With r2SCAN-D4//ωB97X-D3(BJ), we obtain for gaseous MoCl(CO)4⁺ (singlet, cation of: tetracarbonylchloromolybdenum) (remark: a ground state's spin is unsure) a ΔE_elec(triplet − singlet) of 0.28 eV.
With CCSD(T)//ωB97X-D3(BJ), we obtain for gaseous SiMeF3 (name: trifluoro(methyl)silane) (remark: not checked against measurements; the ion is at best metastable) an anion VDE of 1.55 eV.
Calculations on the reaction CH2CHC* → CHCHC* + H* on Ru/Si-terminated CsCl-type RuSi(110) with harmonic transition-state theory on rev-vdW-DF2 (remark: this method missed its lab check on barriers) yield a log10 of the rate constant of the forward reaction in s⁻¹ at 200 °C of -0.4, a log10 of the rate constant of the forward reaction in s⁻¹ at 300 °C of 2.0, a log10 of the rate constant of the forward reaction in s⁻¹ at 400 °C of 3.6 and a log10 of the reverse rate coefficient in s⁻¹ per surface site at 300 °C, for unit coverages of the reacting species of 3.8.
Calculations on the gas-phase reaction ZnCl2 + H2O → ZnCl(OH) + HCl with CCSD(T)//PBE0-D3(BJ) (remark: not checked against measurements) yield a ΔrH(298 K) of 82.2 kJ/mol.
Calculations on diffusion of subsurface O toward the Pd(111) surface (1.7 oxygen atoms per square nanometer, reaching the best surface site from the best buried site no deeper than 2.15 Å) with BEEF-vdW + harmonic transition-state theory on rescaled rev-vdW-DF2 geometries and vibrations yield a log₁₀(k/s⁻¹) at 200 °C of 10.5, a log₁₀(k/s⁻¹) at 300 °C of 11.0 and a log₁₀(k/s⁻¹) at 400 °C of 11.3.
Calculations on CH3CH(CH2)CH3* on Al/Sc-terminated Al3Sc(111) with RPBE//rev-vdW-DF2 (remark: the same calculation in rev-vdW-DF2 missed its lab check) yield an E_form using CH4 gas and H2 gas as references of 3.38 eV.
With DFT (r2SCAN), we obtain for a vacancy on the O sublattice (V_O) in ordered Hf0.5Zr0.5O2 (space group Pc, No. 7) (on the O sublattice with 2 Hf and 2 Zr neighbours, average bond length 2.19 Å, total magnetization 1 μB for q = +1 and 0 μB for q = 0, in a metastable structure at q = +1) (remark: such energies were too low in their lab check) a vertical PL energy, conduction band electron captured by the defect at q = +1 of 0.53 eV and a vertical photoionisation energy for electron release from charge state 0 of 2.31 eV.
With r2SCAN + Boltzmann transport with a constant mean free path, we obtain for KCu4Se3 (space group P4/mmm, No. 123) (relaxed using the r2SCAN functional) (remark: this method missed its lab check; so anisotropic that a polycrystal's value can lie far from the mean) an apparent carrier density 1/(e·abs(⟨RH⟩)) at 295 K of 0.623 ×10²² cm⁻³ and a μH/λ at 295 K (mean free path λ in nm) of 3.11 cm²/(V s).
With transition-state theory on r2SCAN+rVV10 with rev-vdW-DF2's prefactor, we obtain for a single Si adatom on bare tetragonal W2N(001), of the β-Mo2N type (remark: this method missed its lab check on barriers; the slab's magnetism may be an artefact; the surface is metastable, as it has a lower form) a jump rate per path along the easiest diffusion direction at 25 °C of 4.3e-17 s⁻¹, a jump rate per path along the easiest diffusion direction at 100 °C of 3.2e-11 s⁻¹, a jump rate per path along the easiest diffusion direction at 250 °C of 0.00015 s⁻¹ and a jump rate per path along the easiest diffusion direction at 400 °C of 0.78 s⁻¹.
With r2SCAN+rVV10 with its own Born charges and ε∞, we obtain for rocksalt MgO ((111) film clamped to the lattice of NbN, space group R-3m, pseudocubic axes a ≤ b ≤ c, single domain at 0 K and fixed strain) (remark: not checked against measurements; r2SCAN+rVV10 misses the rise in permittivity seen in real (Be,Mg)O films) an a-axis static dielectric constant of 12.3, a static dielectric constant along b of 12.3 and a static εr along c of 12.3.
With rev-vdW-DF2//r2SCAN+rVV10, we obtain for the reaction [S]* + MoO2Cl2 → Cl* + [S]MoO2Cl* at a full inhibitor layer of hexanethiol (bound by HexSH → C6H13* + S* + ½ H2; 2.6 per nm²) on bare Mo(110) (1.54 nm² cell) (remark: not checked against measurements; from a constrained structure, not a true saddle) a ΔE‡ relative to the separated reactants of -1.74 eV and a surface reaction barrier starting from the adsorbed state of 0.39 eV.
With transition-state theory on r2SCAN+rVV10, we obtain for tetrakis(dimethylamido)hafnium adsorbed on a full inhibitor layer of 1-hexyne (bound by BuCCH → C6H9* + ½ H2; 5.4 per nm²) on clean (110) facet of W (cell footprint 1.48 nm², gas pressure set to 10 Pa) (remark: not checked against measurements; with estimated vibrations) a log10 of the equilibrium fractional coverage of the molecular (non-dissociated) precursor state at 250 °C, ignoring its reactions of -9.7.
With PBEsol on rescaled r2SCAN geometries (VASP), we obtain for Be substituting for Al at an intrinsic stacking fault (ISF) on (111) in aluminium (space group Fm-3m, No. 225) (vs. its position in the bulk host) (remark: not checked against measurements) a relative energy of the site with local hexagonal stacking at a distance of 1.2 Å from the middle of the fault of 0.054 eV, a site energy at 3.5 Å from the fault center (cubic stacking) of 0.025 eV and a site energy at 5.8 Å from the fault center (cubic stacking) of -0.012 eV.
With DFT (r2SCAN), we obtain for H migration by the interstitial mechanism in V2AlC (space group P63/mmc) (at the highest saddle for diffusion within the (001) plane, H next to 1 Al and 2 V) a lower local-mode energy ħω_⊥ of hydrogen transverse to the path (frozen host) of 212 meV and a higher vibrational energy ħω of H perpendicular to the migration path (host atoms fixed) of 227 meV.
Calculations on a B atom (bonded to 3 F, and to O of the surface) of intact adsorbed BF3 on amorphous InGaZnO4 with 6.9 OH groups/nm² (coverage = 0.86/nm2) with HSE06 ΔSCF on r2SCAN+rVV10 geometries (remark: its lab check passed, but had no case like this; one small patch, and a learned potential made the glass; the surface is metastable, as it has a lower form; partly dissociated, with a bond stretched by over 18%; a bond of the surface opens) yield a B 1s core-electron binding energy (CEBE) from the adsorbate-free substrate's vacuum level on a scale anchored to one measured line of 198.74 eV.
Calculations on the initial uptake of MoCl5 after the inhibitor pyridine (100 Pa; a layer with a one-molecule gap in each cell wherever it stays) on clean copper (111) versus OH-terminated amorphous SiO2 (4.1 OH/nm²) (precursor pressure at the surface 10 Pa) with transition-state theory on optB88-vdW//r2SCAN+rVV10 (no better than guessing on published processes) (remark: r2SCAN+rVV10 missed its lab check on sticking probabilities; first steps on ideal surfaces, not a film's selectivity; one patch of a glass that a learned potential made; the slab has a lower form; this approach missed its lab check on selectivity) yield a log10(R_Cu(111)/R_SiO2) for uptake at 250 °C of 0.0, a log10(R_Cu(111)/R_SiO2) for uptake at 400 °C of 0.4 and a log10(R_Cu(111)/R_SiO2) for uptake at 550 °C of 0.3.
With r2SCAN on r2SCAN+rVV10 geometries, we obtain for a free-standing (110) film of 12 cation layers cut from zinc blende (F-43m) AlN (indices based on a 4.4 × 4.4 × 4.4 Å unit cell, bare surfaces) (remark: not checked against measurements) a surface energy γ (mean of both faces) of 2.55 J m-2, an energy referenced to the bulk hexagonal wurtzite (P63mc) crystal of 404.7 meV per cation, an energy of the crystal that it was cut from relative to the bulk wurtzite (P63mc) phase of 48.1 meV per cation and a magnitude of the vacuum potential step across the slab of 0.00 eV.
Calculations on the reaction CH3N* → CH3* + N* on Co/Si-terminated CoSi2(110) with r2SCAN+rVV10//rev-vdW-DF2 (remark: not checked against measurements) yield a ΔE_rxn (species adsorbed separately) of 0.44 eV.
Calculations on the reaction O-H* + Hf(NMe2)4 → O-Hf(NMe2)3* + HNMe2 (Hf(NMe2)4 = tetrakis(dimethylamido)hafnium) at a full inhibitor layer of acetylacetone (enol) (bound by Hacac + OH* → C5H7O2* + H2O; 3.0 per nm²) on monoclinic ZrO2(-111), hydroxylated (4.5 bridging OH per nm²) (cell footprint 1.33 nm², gas pressure set to 10 Pa) with transition-state theory on rev-vdW-DF2//r2SCAN+rVV10 (remark: not checked against measurements; a higher saddle may lie on the way; an unconfirmed saddle; with estimated vibrations) yield an Arrhenius activation energy referenced to the adsorbed state at 250 °C of 2.74 eV, a log10 of the rate constant from the adsorbed state in s⁻¹ at 250 °C of -19.4 and a log10 of the reactive sticking coefficient at 250 °C of -36.8.
With rev-vdW-DF2, we obtain for Ru(dmpd)2 adsorbed on Ru(10-11) (dmpd: 2,4-dimethylpentadienyl) (remark: this method missed its lab check) a surface binding energy of the adsorbate, Eb (negative if bound) of -1.29 eV and a reaction energy of formation from solid ruthenium, gaseous CH4 and gaseous H2 of 12.75 eV.
Calculations on interstitial C at the interfaces of SiO2 with both polar surfaces of 4H-SiC (0.5 Å into the 4H-SiC from interface 1, the Si face, (0001), of 4H-SiC against SiO2, bonded to 2 C + 1 Si at charge +2, bonded to 1 C + 3 Si at charge -2, Fermi level at the VBM of 4H-SiC, against graphite) with DFT (r2SCAN) (remark: one site in one model; a lower state of another sort isn't counted; not checked against measurements) yield a defect formation energy E_f for q = -1 of 7.01 eV.
Calculations on the reaction O-H* + TiF4 → O-TiF3* + HF (first ligand exchange) on (101) face of α-cristobalite (SiO2) bearing 4.9 single silanols (≡Si–OH) per square nanometre (cell area 1.63 nm²) with transition-state theory on RPBE//r2SCAN+rVV10 (remark: r2SCAN+rVV10 missed its lab check on barriers; the products lie above the transition state) yield a log10 reaction rate (s⁻¹ per free site, from the gas, 1 Torr, 100 °C) of -11.8, a log10 reaction rate (s⁻¹ per free site, from the gas, 1 Torr, 200 °C) of -9.3, a log10 reaction rate (s⁻¹ per free site, from the gas, 1 Torr, 300 °C) of -7.7 and a log10 reaction rate (s⁻¹ per free site, from the gas, 1 Torr, 400 °C) of -6.6.
Calculations on an O atom (bonded to 2 In and 1 Ga; to 3 In and 1 Ga without the defect; 1.90 Å from the defect) at an O vacancy (charge +2; the missing O was bonded to 2 In and 1 Ga; nearest metals In at 2.5 Å, In at 2.6 Å, Ga at 2.9 Å, Ga at 3.1 Å and In at 3.5 Å) in non-crystalline In-Ga oxide of metal composition In:Ga = 3:1 with HSE06 on r2SCAN geometries (remark: such values missed their lab check; a learned potential made the glass) yield a C_Q (e²qQ/h) of ¹⁷O of 4.18 MHz.
Calculations on an N atom (bonded to 2 C, and to Si and Ti of the surface) of intact adsorbed pyridine on bare (001) surface of C54-TiSi2 (coverage = 0.64/nm2) with r2SCAN ΔSCF on r2SCAN+rVV10 geometries (remark: not checked against measurements; the thin slab distorts; the surface is metastable, as it has a lower form) yield a core-level N 1s binding-energy shift (relative to N bonded to 2 C in gaseous pyridine, after adding the adsorbate-free surface's work function) of -2.00 eV, an initial-state part of the N 1s shift (relative to N bonded to 2 C in gaseous pyridine, after adding the adsorbate-free surface's work function) of 1.16 eV and a final-state (screening) part of the N 1s shift (relative to N bonded to 2 C in gaseous pyridine, after adding the adsorbate-free surface's work function) of -3.16 eV.